Calculated properties

H_i close to the Si(111)–SiO₂ boundary, distance to interface 1 = 5.2 Å, in a-SiO₂, CN(H) = 1 at q = +1, CN(H) = 1 at q = -1 by HSE06 hybrid DFT (remark: one site in one model; its rebonding leaves an atom further out short of a bond; the defect moves or rebonds away from this site) => net spin magnetic moment in charge state -1 0.00 Bohr magnetons, nearest-neighbour distance of the H atom (H–H), q = -1 0.743 angstrom, IAO partial charge on H (charge state -1) 0.00 e